Computed values

La2W3O12 [C2/c] was studied in r²SCAN, where its isochoric specific heat at 298 K equals 0.312 J/(g K).

As2SO6 [P21212] was studied in r²SCAN+rVV10, where its isochoric specific heat at 298 K equals 0.554 J/(g K).

K2Pt(NO2)4Br2 (potassium dibromotetranitroplatinate(IV)) [P21/c, No. 14] was studied in r²SCAN, where its isochoric specific heat at 298 K equals 0.493 J/(g K).

LiCSO3F3 (lithium triflate) [P21/c, No. 14] was studied in r²SCAN+rVV10, where its isochoric specific heat at 298 K equals 0.909 J/(g K).

Within r²SCAN, Ca2ZnAsN [P21/m, No. 11] is found to have an isochoric specific heat at 298 K of 0.475 J/(g K).

MgCoSnO4 [Imma, No. 74] was studied in r²SCAN+U, where its isochoric specific heat at 298 K equals 0.501 J/(g K).

Zn(AsF6)2 (zinc hexafluoroarsenate) [P-1, No. 2] was studied in r²SCAN+rVV10, where its isochoric specific heat at 298 K equals 0.652 J/(g K).

Within r²SCAN+U, Ni2TiO4 (nickel orthotitanate) [Fd-3m, No. 227] is found to have an isochoric specific heat at 298 K of 0.579 J/(g K).